[DFT (LDA)] tetragonal CoRuHf4 [I422]: mean density of states in a window of roughly ±0.2 eV centred on E_F = 0.924 states/eV per atom
[rVV10] rhombohedral In5B2Sb3As4 [R3m]: mean density of states in a window of roughly ±0.4 eV centred on E_F = 0.120 states/eV per atom
[DFT-PBEsol] rhombohedral AlRhSr2 [R3m]: mean density of states in a window of roughly ±0.2 eV centred on E_F = 0.706 states/eV per atom, mean Fermi speed = 3.761 10⁵ m/s, Hill shear modulus = 8.47 GPa, Young's modulus (Voigt–Reuss–Hill average) = 23.01 GPa, elastic stiffness c11 = 59.31 GPa, elastic stiffness c12 = 38.81 GPa
[DFT-PBEsol] tetragonal TlCuI4 [I-4]: Θ_D (elastic) = 97.46 K